Simulation summary

CdZnO2 [P3m1], -2% [0001] uniaxial strain; PBEsol; mean transverse strain ε_trans 0.857 %
Sn4S3Se4Te [P3m1], -3% uniaxial strain along [0001]; r2SCAN+D3(BJ); mean transverse strain ε_trans 0.314 %
1T-tin(IV) sulfide, +0.5% [1-100] uniaxial strain; PBE+D3(BJ); mean transverse strain ε_trans -0.134 %
CoPd [P3m1], +1.2% [0001] uniaxial strain; PBE; mean transverse strain ε_trans -0.317 %